DFT results

When N2H4 on fluorinated monoclinic ZrO2(-111) with 18.0 F/nm² (coverage 0.75 per nm², intact) is calculated with r2SCAN+rVV10 (remark: the surface is metastable, as it has a lower form; a bond of the surface opens), the min. d(N–Zr), adsorbate N to surface Zr is 2.38 Å, the shortest hydrogen bond donated by the adsorbate's N-H group, H···F distance is 1.95 Å, the largest change in N-N bond length on adsorption is 0.016 Å and the largest change in N–H bond distance upon adsorption is 0.008 Å.